First-principles data

compound  symmetry  system  functional  remark  mean outward relaxation of the nearest neighbours around the defect [Å]  greatest distance moved by any host atom [Å]
NbTi3O8  No. 25  neutral missing oxygen atom (site 2 of 6), supercell size: 24 atoms  PBE  -  -0.121  0.254
HfTiN2  No. 5  neutral missing hafnium atom (site 3 of 3), supercell size: 36 atoms  PBEsol  -  0.048  0.151
LiAg2Cd  No. 225  neutral silver antisite on the cadmium site, supercell size: 32 atoms  PBE  -  -0.032  0.032
demicheleite-(Br) (BiSBr)  Pnma  neutral S vacancy, 24-atom cell  r2SCAN+D3(BJ)  -  -0.178  0.464
ditantalum silicide (Ta2Si)  No. 225  neutral missing silicon atom, supercell size: 24 atoms  PBE  -  -0.183  0.473
rock-salt silver bromide  No. 225  neutral missing silver atom, supercell size: 32 atoms  PBEsol  -  0.073  0.073
Ge4SnC3  No. 156  neutral missing carbon atom (site 3 of 3), supercell size: 32 atoms  PBE  -  0.159  0.159
Si4N4SeO  No. 8  neutral missing silicon atom (4-fold site), supercell size: 30 atoms  PBEsol  -  0.138  0.381
WMoTe4  No. 187  neutral molybdenum antisite on the tungsten site, biaxially strained by -1.5% in the (0001) plane, cell of 24 atoms  rev-vdW-DF2  -  -0.004  0.006
Sc2In3Al3N8  No. 35  neutral indium antisite on the aluminum site (site 1 of 2), supercell size: 32 atoms  PBE  -  0.204  0.214
KPt2Se3  No. 166  neutral missing potassium atom, supercell size: 24 atoms  r2SCAN  -  -0.039  0.068
Mg2SSe  R3m  neutral Mg vacancy (next to 3 S and 1 Se), 32-atom cell  r2SCAN  -  0.209  0.370
HZO (HfZrO4)  No. 88  neutral missing oxygen atom, supercell size: 24 atoms  r2SCAN  -  -0.052  0.188
Ba3HfTi2O9  No. 25  neutral missing oxygen atom (site 3 of 6), supercell size: 30 atoms  PBE  -  0.312  0.312
Ga6AsSb5  P3m1  neutral Sb vacancy (site 1 of 5), 36-atom cell  LDA  -  -0.425  0.589
ThOS  P4/nmm  neutral O vacancy, 24-atom cell  r2SCAN  -  0.047  0.048
WMoSeTe3  No. 156  neutral missing molybdenum atom, supercell size: 24 atoms  rev-vdW-DF2  -  -0.051  0.129
zinc aluminate spinel  -  neutral missing oxygen atom, supercell size: 28 atoms  PBE  -  -0.092  0.482
Li2FeNiO4  No. 119  neutral nickel antisite on the iron site, supercell size: 32 atoms  PBEsol  -  0.026  0.045
Zr2VN3  P-3m1  neutral V vacancy, 24-atom cell  PBEsol  doubtful  0.077  0.081
LaAlSi  No. 109  neutral silicon antisite on the aluminum site, supercell size: 30 atoms  PBE  -  -0.027  0.064
In2Ga4AlP7  No. 44  neutral missing gallium atom (site 1 of 4), supercell size: 28 atoms  PBEsol  -  -0.135  0.165
ZrNb2CN2  No. 139  neutral nitrogen antisite on the carbon site, supercell size: 30 atoms  PBEsol  -  0.036  0.129
GeSiO4  P21212  neutral Ge vacancy, 24-atom cell  PBE  -  0.067  0.173
Ru2Cl3Br3  No. 38  neutral bromine antisite on the chlorine site (site 1 of 2), supercell size: 32 atoms  rVV10  -  0.006  0.048
Nb2WMoS8  Pmm2  neutral Mo-on-S antisite (site 2 of 4), 24-atom cell  r2SCAN+rVV10  -  -0.024  0.168
Li2Co3NbO8  No. 186  neutral niobium antisite on the cobalt site, supercell size: 28 atoms  PBE  -  0.056  0.308
cubic perovskite strontium metasilicate  -  neutral missing strontium atom, supercell size: 40 atoms  r2SCAN  -  0.013  0.089
AlCu  No. 166  neutral missing copper atom, supercell size: 32 atoms  PBEsol  -  0.008  0.050
Si2CGe  No. 26  neutral germanium antisite on the silicon site (site 1 of 2), supercell size: 32 atoms  PBE  -  0.074  0.079
Sb2SeTe2  P1  neutral Te vacancy (site 1 of 4), 30-atom cell  PBE  -  -0.146  0.536
Sn3Ge2Si  No. 156  neutral missing silicon atom, supercell size: 24 atoms  PBEsol  -  -0.473  1.919